compound	symmetry	theory	electric field gradient (EFG) Vzz at niobium nuclei [×10²¹ V/m²]	(Vxx − Vyy)/Vzz at the Nb site	absolute value of the nuclear quadrupole coupling constant of niobium [MHz]	highest Nb NQR frequency [MHz]	electric field gradient (EFG) Vzz at tungsten nuclei [×10²¹ V/m²]	(Vxx − Vyy)/Vzz at the W site
Nb4 Si3 W1	I4/mcm	r²SCAN	-1.43	0.20	11.1	1.84	-21.4	0.00